Computed values

Q: What does LDA give for tetragonal Cr3Mn4(1 0 1) surface (space group I4/mmm) (8.2 Å film) (remark: doubtful: it includes the strain energy of another functional's geometry)?
A: The surface energy is 3.82 J/m2.

Task: estimate the PBEsol result for the (010) surface of InCu3O2 (space group Cmce) (11.0 Å film).
Answer: surface energy 0.18 J/m2

Task: estimate the HSE06 result for the (110) surface of Sc4ZrNi5 (space group P4/mmm) (4.4 Å film) (remark: doubtful: it includes the strain energy of another functional's geometry).
Answer: surface energy 1.27 J/m2

Task: estimate the r2SCAN result for orthorhombic NbRu5(1 0 0) surface (space group Cmmm) (5.7 Å film).
Answer: surface energy 3.23 J/m2